First-principles data

We ran HSE06 on N_O with added H near the a-HfO2/a-In2O3 interface (5.5 angstroms inside the In2O3 (amorphous) from interface 1) (remark: one site in one model; shallow levels aren't counted; the passivant doesn't stay bonded at the defect; includes a wider rearrangement of the stack; a more oxidized form may be more stable) and found that its Fermi-level-independent charge state in the band gap of amorphous In2O3 is 6 e.